According to r2SCAN, GaN in P63mc (wurtzite structure, under a constant hydrostatic pressure of 8 GPa, in tension along [0001], other stresses relaxed, stress and strain counted from the hydrostatic state) has a distance between the Ga-N neighbours that the load stretches most (at 12.5% tensile strain) of 2.117 Å, a distance between the Ga-N neighbours that the load stretches most (at 15% tensile strain) of 2.192 Å, a distance between the Ga-N neighbours that the load stretches most (at 15.8% tensile strain) of 2.224 Å, a distance between the Ga-N neighbours that the load stretches most (at 17.5% tensile strain) of 2.290 Å and a distance between the Ga-N neighbours that the load stretches most (at 20% tensile strain) of 2.433 Å.